Simulation summary

formula	space group	system	method	result
V2Cr2C3	Cmcm	(130)-oriented surface, without spin polarization	r²SCAN	vacuum work function 4.39 eV
beta-Ga2O3	-	Zn substituting for Ga (ZnGa)	the study of a defect (r²SCAN, against HSE06's band edges, with one trapped carrier's self-interaction removed)	formation energy of the defect with the Fermi level at mid-gap, under growth conditions that favour it 1.46 eV
YRh2Si2	I4/mmm	(001)-oriented surface	RPBE	hydrogen adsorption energy calculated with the RPBE functional -0.23 eV; CO adsorption energy using the revised PBE functional of Hammer, Hansen and Nørskov -1.484 eV; RPBE adsorption energy of H relative to that of CO 1.25 eV
BiMn2O5	Pbam	-	r²SCAN, with faces that a learned potential relaxed and DFT didn't	E_form of a 5 nm particle from MLFF-relaxed slabs not re-relaxed in DFT -1.771 eV atom⁻¹